- Nb2N (space group P-31m), F trapped at a vacancy of Nb, F next to 3 Nb and 3 N: RPBE on rescaled r²SCAN geometries (remark: not checked against measurements) interstitial F–vacancy binding energy without zero-point correction (positive = attractive) 2.45 eV, trapping energy of interstitial fluorine at the vacancy (positive if trapping is favourable, including r2SCAN zero-point energy) 2.47 eV